* single adatom of Co on the Ru(0001) substrate capped with one pseudomorphic Au layer: PBEsol (remark: not checked against measurements; the added element's arrangement is assumed) Ea for hopping along the fast-diffusion direction 0.097 eV, surface exchange barrier 0.934 eV
* isolated Co adatom on Ta(110) whose top layer contains Zn at a fraction of 1/4: PBEsol (remark: not checked against measurements; functionals disagree on its spin; the added element's arrangement is assumed) Ea for hopping along the fast-diffusion direction 0.953 eV, surface exchange barrier 0.728 eV
* isolated Pt adatom on Mo(110) under 1.5% biaxial tensile strain: RPBE (remark: not checked against measurements) Ea for hopping along the fast-diffusion direction 0.489 eV
* single magnesium adatom on the silicon (100)-(2×1) surface with one chlorine atom bonded to every dimer atom: PBEsol (remark: the same calculation in r2SCAN+rVV10 missed its lab check on barriers; the adatom is metastable, as it's lower once it enters or rearranges the surface; it may sink or react before it hops) Ea for hopping along the fast-diffusion direction 1.086 eV
* isolated Mn adatom on Au(111) under 1.5% biaxial compressive strain: PBEsol (remark: not checked against measurements) Ea for hopping along the fast-diffusion direction 0.082 eV, surface exchange barrier 0.769 eV
* isolated Ni adatom on Co(0001) under 1.5% biaxial compressive strain: r²SCAN+rVV10 (remark: not checked against measurements) Ea for hopping along the fast-diffusion direction 0.047 eV
* a single Ti adatom on Pt(111) under 3% of biaxial tension: PBEsol (remark: not checked against measurements) Ea for hopping along the fast-diffusion direction 0.389 eV, surface exchange barrier 0.852 eV
* isolated Cu adatom on Ti(0001) under 3% biaxial compressive strain: r²SCAN+rVV10 (remark: not checked against measurements; the clean slab's structure differs between functionals) Ea for hopping along the fast-diffusion direction 0.002 eV
* titanium adatom on iron (100): r²SCAN+rVV10 (remark: this method missed its lab check on barriers; functionals disagree on its spin) Ea for hopping along the fast-diffusion direction 0.490 eV, surface exchange barrier 1.053 eV
* a single Cu adatom on Al(111) under 1.5% of biaxial compression: RPBE (remark: not checked against measurements) Ea for hopping along the fast-diffusion direction 0.042 eV, surface exchange barrier 0.553 eV
* yttrium adatom on palladium (100): RPBE (remark: the same calculation in r2SCAN+rVV10 missed its lab check on barriers; the program warned about an electronic state; the slab's magnetism may be an artefact) Ea for hopping along the fast-diffusion direction 0.660 eV, surface exchange barrier 0.710 eV
* rhodium adatom on zirconium (0001): PBEsol (remark: the same calculation in r2SCAN+rVV10 missed its lab check on barriers; the adatom is metastable, as it's lower once it enters or rearranges the surface) Ea for hopping along the fast-diffusion direction 0.423 eV
* single Sb atom adsorbed on clean GaAs(110): r²SCAN+rVV10 (remark: this method missed its lab check on barriers) Ea for hopping along the fast-diffusion direction 0.416 eV, adatom migration barrier for hopping in the second most favorable direction 1.199 eV
* silver adatom on rhodium (100): RPBE (remark: the same calculation in r2SCAN+rVV10 missed its lab check on barriers) Ea for hopping along the fast-diffusion direction 0.361 eV
* a single Cr adatom on Ag(111): PBEsol (remark: the same calculation in r2SCAN+rVV10 missed its lab check on barriers) Ea for hopping along the fast-diffusion direction 0.046 eV
* isolated Au adatom on Cu(110) under 1.5% biaxial tensile strain: PBEsol (remark: not checked against measurements) Ea for hopping along the fast-diffusion direction 0.403 eV, adatom migration barrier for hopping in the second most favorable direction 1.214 eV, surface exchange barrier 0.407 eV